We ran TASK on interstitial H near the interface of SiO2 on Si0.75Ge0.25(110) strained to Si (0.2 Å into the Si0.75Ge0.25 from interface 1, bonded to 1 Si at charge +1, bonded to 1 Si at charge -1) (remark: one site in one model; one charge is only metastable; its rebonding leaves an atom further out short of a bond; the same calculation in HSE06 missed its lab check) and found that its transition level above valence band of Si0.75Ge0.25 (+1/0) is 0.83 eV.